DFT results

r2SCAN run on Ru6Ta5Ti in P2/m, at 6 gigapascals finished: density of states within about 0.4 eV of the Fermi level = 0.551 states/eV per atom
PET-OMat-S (machine-learned potential) run on ScGaZnO4 in R3m finished: volume = 12 Å³/atom
MACE-MPA-0 (machine-learned potential) run on BaSrZr2O6 in Amm2, +1.5% uniaxial strain along [010], other dimensions held finished: energy relative to the unstrained cell = 2.656 meV/atom, uniaxial stress, positive in tension = 3.683 GPa
HSE06@PBE run on SnCa3I8 in P3m1, +1% equibiaxial strain in (0001), other strain components zero finished: computed band gap = 2.7 eV